DFT results

We ran r²SCAN on a film, in (110) orientation, of PtAu3 (parent-cubic {100} orientation, thickness of about 8 Å, with replacement of the outermost gold by copper) and found that its electronic density of states near the Fermi level (within about 0.2 eV) is 0.439 states/eV per atom.